compound	symmetry	system	method	result
Heusler Ni2VSn	-	-	PBEsol	mean Fermi velocity 2.262 10⁵ m/s
BaCaTi2O6	Fm-3m	+1.5% biaxial strain in the (111) plane, other dimensions held	PBE0	calculated smallest direct gap 3.853 eV
TaSi2	I4/mmm	on the lattice of ZrSi2	PBE	density of states within about 0.2 eV of the Fermi level 0.296 states/eV per atom; mean Fermi velocity 6.893 10⁵ m/s
Fe2CoMn	P4/mmm, no. 123	-	PET-OMat-S (machine-learned potential)	shear modulus (Hill average) 91.91 GPa; Young's modulus (Hill average) 207.7 GPa; elastic constant C11 163.2 GPa; elastic constant C12 65.16 GPa; elastic constant C13 63.62 GPa; elastic constant C33 133.7 GPa
NaCs3BrICl2	P4/mmm, no. 123	-	PBEsol	density 3.357 g/cm³; mean distance to the nearest neighbour 3.395 Å; lattice constant a 7.139 Å; lattice constant c 6.790 Å; mean distance from the Na site to its 6 nearest neighbours 3.511 Å
Ni9Cu3O16	P-4m2, no. 115	-	r2SCAN	largest spin moment on one atom 1.750 μB
Ga4Al2P5As	Pmm2, no. 25	at p = 2 GPa	PBE	calculated band gap 1.48 eV
Co5Mo3	R32	on the lattice of W5Mo3	PBEsol	net magnetic moment 0.50 μB/atom